Simulation summary

EAM (force field) run on PdCu2 [C2/m], at 8 GPa (remark: without LO-TO splitting) finished: highest Γ-point phonon frequency = 277 cm⁻¹
DFT (PBEsol) run on MoFe2Si [I4/mmm, No. 139] finished: lattice constant a = 4.046 Å, unit cell dimension c = 5.717 Å, calculated density = 8.365 g cm⁻³, average nearest-neighbor distance = 2.477 Å, average bond length from Mo to its 8 closest atoms = 2.477 Å